Computed values

With r2SCAN+rVV10 with HSE06 band edges, we obtain for the CoSi (110)/CuGaS2 (110) interface (remark: this method failed a lab check: a barrier's change between two metals on one substrate) an Ec − EF at the interface of 1.03 eV and an EF − Ev at the interface of 1.16 eV.
With r2SCAN with HSE06's opening, we obtain for amorphous SiO2/largely crystalline HfO2 with a layer of Dy-Mg oxide containing 50% Dy and 50% Mg (remark: a learned potential made the glass; 4f levels left out) a computed slab energy gap (Ec − Ev) of 4.938 eV.